DFT results

Q: What does r²SCAN+rVV10 give for Zn0.67Mg0.33O:Ca (4.17 cat%), layered hexagonal structure with the layers fixed flat (fully relaxed, single Zn30Mg16Ca2O48 SQS)?
A: The effective coordination number of O is 4.7 and the average bond length of O is 2.043 Å.

Q: What does r²SCAN+rVV10 give for aluminum and phosphorus co-doped HfO2, monoclinic P21/c polymorph, 3.12% and 3.12% of cation sites respectively (fully relaxed, single Hf30AlPO64 SQS)?
A: The effective coordination number of O is 3.2 and the average bond length of O is 2.077 Å.

Q: What does r²SCAN+rVV10 give for antipolar orthorhombic HfO2 (space group Pbca) in which aluminum substitutes for 3.12% of the cations and hydrogen for 1.56% of the anions (fully relaxed, single Hf31AlO63H SQS)?
A: The effective coordination number of O is 3.4 and the average bond length of O is 2.123 Å.

Q: What does r²SCAN+rVV10 give for tetragonal (P42/nmc) HfO2 with Ca on 6.25% of the cation sites and W on 6.25% of the cation sites (stress-free, one quasi-random Hf28Ca2W2O64 cell) (remark: the tetragonal cell is distorted, and is tetragonal only on average)?
A: The effective coordination number of O is 3.1 and the average bond length of O is 2.103 Å.

Task: estimate the r²SCAN+rVV10 result for Zn0.67Mg0.33O (wurtzite), Ti content 4.17% of cation sites, compensating cation vacancies 4.17% of cation sites (fully relaxed, single Zn28Mg16Ti2O48 SQS).
Answer: effective coordination number of O 3.8 and average bond length of O 1.962 Å

Task: estimate the r²SCAN+rVV10 result for monoclinic (P21/c) Hf0.75Zr0.25O2 with Si on 3.12% of the cation sites (stress-free, one quasi-random Hf23Zr8SiO64 cell).
Answer: effective coordination number of O 3.3 and average bond length of O 2.107 Å

Q: What does r²SCAN+rVV10 give for layered hexagonal (held flat) Al0.75Sc0.25N with O on 6.25% of the anion sites and compensating vacancies on 2.08% of the cation sites (clamped to the wurtzite phase's (0001) plane at +2% biaxial strain, one quasi-random Al35Sc12N45O3 cell)?
A: The effective coordination number of O is 2.8 and the average bond length of O is 1.893 Å.

Q: What does r²SCAN+rVV10 give for aluminum and niobium co-doped o-HfO2 (Pbcn), dopant contents 6.25% Al and 6.25% Nb of cation sites (coherent with the (001) plane of the polar phase at 0% biaxial strain, in its own most stable orientation, one SQS supercell (Hf28Al2Nb2O64))?
A: The effective coordination number of O is 2.9 and the average bond length of O is 2.075 Å.

Q: What does r²SCAN+rVV10 give for tetragonal (P42/nmc) Hf0.25Zr0.75O2 with Si on 6.25% of the cation sites (stress-free, one quasi-random Zr23Hf7Si2O64 cell) (remark: the tetragonal cell is distorted, and is tetragonal only on average)?
A: The effective coordination number of O is 3.0 and the average bond length of O is 2.076 Å.

Task: estimate the r²SCAN+rVV10 result for P42/nmc tetragonal ZrO2 containing 3.12% germanium and 3.12% tin on the metal sites (fully relaxed, single Zr30GeSnO64 SQS).
Answer: effective coordination number of O 3.1 and average bond length of O 2.125 Å